{"compound": "GaIn₃N₄", "space_group": "#215", "system": "neutral vacancy on the In sublattice, 32-atom cell", "method": "DFT (PBE)", "calculated gap between filled and empty levels [eV]": 0.077}
{"compound": "CdHg₂Zn₃Se₆", "space_group": "#8", "system": "Al on the Zn site (site 2 of 2), 11.1% Al", "method": "DFT (PBE)", "calculated gap between filled and empty levels [eV]": 0.000}
{"compound": "SnSi₇", "space_group": "#215", "method": "DFT-LDA", "calculated gap between filled and empty levels [eV]": 0.115}
{"compound": "GaAlN₂", "space_group": "#156", "system": "neutral vacancy on the Ga sublattice, 36-atom cell", "method": "r2SCAN meta-GGA", "calculated gap between filled and empty levels [eV]": 0.366}
{"compound": "InGa₃Se₃S", "space_group": "#156", "system": "Hg on the Ga site (next to 1 Ga and 3 Se), 16.7% Hg", "method": "PBE+D3(BJ)", "calculated gap between filled and empty levels [eV]": 0.000, "calculated widest gap near the Fermi level [eV]": 0.204}
{"compound": "chalcopyrite copper gallium telluride", "method": "DFT (PBE)", "calculated gap between filled and empty levels [eV]": 0.174}
{"compound": "In5NP2As2", "space_group": "R3m", "system": "Se substituting for P (site 2 of 2), 12.5% Se", "method": "r2SCAN+rVV10", "calculated gap between filled and empty levels [eV]": 0.000}
{"compound": "WMoO6", "space_group": "P4mm", "method": "vdW-DF-C09", "calculated gap between filled and empty levels [eV]": 0.023}